When KCu3Se2 (C2/m, monoclinic) is calculated with DFT (r2SCAN), the cell length a is 15.17 angstrom, the lattice parameter b is 3.994 angstrom and the unit-cell edge length c is 8.403 angstrom. We ran DFT (PBEsol) on Zn substituting for In in InGaAlN3 (Cc) (1 in 6) and found that its substitution energy is 1.5 eV. We ran PET-OMAD-S (machine-learned potential) on an Al_Ti center in CaTi2O4 (Cmcm, orthorhombic) (1 out of 12) and found that its substitution energy is 0.4 eV. We ran MACE-MPA-0 (machine-learned potential) on a Hf_Sr center (7-fold site) in SrCu (Pnma, orthorhombic) (1 out of 16) and found that its substitution energy is 1.4 eV. When a Sb_Te center (next to 4 Cd) in Mg3Cd3Se4Te2 (P3m1, trigonal) (1 out of 8) is calculated with DD-r²SCANH, the calculated gap between the highest occupied and lowest unoccupied levels is 0.000 eV. When the (010) surface of Ta5Rh (Cmmm) (20.3 Å film) is calculated with DFT (PBEsol), the calculated Eg is 0.0 eV. We ran HISS on the (1 0 0) surface plane of NaO3 (sodium ozonide) (Imm2, orthorhombic) (9.3-Å-thick slab) (remark: doubtful: the cells may differ in a second way, such as a distortion that only some of them made, so their differences needn't come from the stated change) and found that its work function is 6.0 eV. We ran DFT (PBEsol) on a Sn_Al center (next to 12 Al) in NiAl7 (Fm-3m, cubic) (1 out of 28) and found that its density of states within about 0.4 eV of the Fermi energy is 0.427 states/eV per atom. When a neutral vanadium interstitial in ScVP2O8 (C2/m, monoclinic) (36-atom simulation cell, with respect to the elemental phases) is calculated with r²SCAN+D3(BJ), the formation enthalpy is 0.2 eV. When a neutral Ba vacancy in BaCuSn (P-6m2) (24-atom cell, from the pure elements) is calculated with BEEF-vdW (remark: doubtful: it includes the strain energy of another functional's geometry), the formation enthalpy is 3.1 eV. When a slab model of the (100) surface of CaMn2NP (roughly 7 angstroms thick, using the ordered phase's crystallographic axes, outermost manganese atoms replaced by zinc) is calculated with DFT (PBEsol), the net spin moment is 0.2 μB per atom. When MoMnFeAl (F-43m, cubic) is calculated with DFT (r2SCAN), the density of states within about 0.2 eV of the Fermi energy is 0.274 states/eV per atom, the average vF is 2.118 10⁵ m/s, the polycrystalline shear modulus in the Voigt-Reuss-Hill approximation is 142.6 GPa, the Hill-averaged Young's modulus is 359.4 GPa, the elastic stiffness coefficient c11 is 439.0 GPa and the elastic stiffness coefficient c12 is 155.7 GPa.